crystal & space group & case & lab value & functional & remark & surface energy σ [J/m2] \\
\hline
L12 Ni$_{3}$Fe(311) surface & - & t$_{film}$ = 6.3 Å & - & optPBE-vdW & doubtful: it includes the strain energy of another functional's geometry & 2.5 \\
Pt$_{3}$In(0001) surface & P6$_{3}$/mmc & t$_{film}$ = 4.6 Å & - & DFT-LDA & doubtful: it includes the strain energy of another functional's geometry & 1.7 \\
CaNi4Sb2 & I4/mcm & (100) surface, 7.6 Å film & - & DFT (r2SCAN) & - & 1.3 \\
CdHgS$_{2}$(10$\bar{1}$0) surface & R$\bar{3}$m & t$_{film}$ = 4.7 Å & - & MACE-MPA-0 (machine-learned potential) & - & 0.4 \\
Ag$_{5}$Te$_{2}$Se(110) surface & C2/c & t$_{film}$ = 8.7 Å & - & DFT (PBEsol) & - & 0.2 \\
Co(0001) surface & P6/mmm & t$_{film}$ = 8.0 Å & Co (Fm-3m): mean surface energy 1.95 J/m² (solid-vapour, near melting point) & hybrid DFT (HSE06) & doubtful: it includes the strain energy of another functional's geometry & 1.2 \\
Ag$_{7}$In$_{3}$(100) surface & C2/m & t$_{film}$ = 21.9 Å & - & PET-OMat-S (machine-learned potential) & - & 0.7 \\
NiGe & P4/nmm & (001) surface, 14.4 Å film & - & PET-OMat-S (machine-learned potential) & - & 1.0 \\
Zr4CSb2As & P-3m1 & (11-20) surface, 7.2 Å film & - & PET-OMAD-S (machine-learned potential) & - & 1.6 \\
YIr$_{2}$P$_{2}$(100) surface & P4/nmm & t$_{film}$ = 8.2 Å & - & DFT (r2SCAN) & - & 1.3 \\
Ga$_{2}$AlSb$_{3}$(10$\bar{1}$0) surface & P6$_{3}$mc & t$_{film}$ = 7.5 Å & - & HISS+SOC & doubtful: it includes the strain energy of another functional's geometry & 0.5 \\
La$_{2}$SbSe(11$\bar{2}$0) surface & R$\bar{3}$m & t$_{film}$ = 8.9 Å & - & TM & doubtful: it includes the strain energy of another functional's geometry & 1.0 \\
AuAg$_{4}$(110) surface & I4/mmm & t$_{film}$ = 8.1 Å & - & DFT-LDA & doubtful: it includes the strain energy of another functional's geometry & 1.5 \\
Ti$_{3}$Fe$_{2}$Ga(110) surface & P4/mmm & t$_{film}$ = 8.2 Å & - & DFT (r2SCAN) & - & 2.1 \\
Mn8Co & I4/mmm & (101) surface, 6.2 Å film & - & MEAM (force field) & - & 1.6 \\
YRhGe & Pnma & (110) surface, 3.6 Å film & - & DFT (r2SCAN) & - & 1.6 \\
YSc2Sb3 & I4/mmm & (100) surface, 8.4 Å film & - & hybrid DFT (HSE06) & doubtful: it includes the strain energy of another functional's geometry & 1.0 \\
V$_{3}$Ru$_{3}$Ga$_{2}$(11$\bar{2}$0) surface & R3m & t$_{film}$ = 8.4 Å & - & DFT (PBEsol) & - & 2.5 \\
Mn3Ga2Al & Cmmm & (100) surface, 7.6 Å film & - & PET-OMat-S (machine-learned potential) & - & 1.5 \\
LaRuCoB2 & I-4m2 & (100) surface, 11.3 Å film & - & DFT (PBEsol) & - & 2.4 \\
Ag$_{3}$SF$_{2}$(010) surface & Immm & t$_{film}$ = 4.9 Å & - & DFT (r2SCAN) & - & 0.4 \\
IrCu & P4/nmm & (001) surface, 14.0 Å film & - & hybrid DFT (HSE06) & doubtful: it includes the strain energy of another functional's geometry & 4.1 \\
SnTe$_{3}$(100) surface & P4/nmm & t$_{film}$ = 11.0 Å & - & PBEsol+D3 & doubtful: it includes the strain energy of another functional's geometry & 0.6 \\
beta-PbO$_{2}$(001) surface & - & t$_{film}$ = 3.4 Å & - & DFT (r2SCAN) & - & 0.9 \\